DFT results

| compound | system | theory | remark | vibrational frequency in the harmonic approximation [cm-1] | ω<sub>harm</sub> (D in place of H) [cm-1] |
|---|---|---|---|---|---|
| α-cristobalite SiO<sub>2</sub>(101) slab bearing 4.9 single silanols (≡Si-OH) per square nanometer of surface | band of the C-O stretch of CO bonded to Ru (the higher in wavenumber of 2 such; one mode per cell) at the reacting site after the step O-H* + RuCpEt(CO)2 → O-Ru(C5H5)(CO)2* + C2H6, 1.6 nm² cell | r2SCAN+rVV10 | such values missed their lab check in r2SCAN+rVV10; the product may have lower forms | 2098 | 2098 |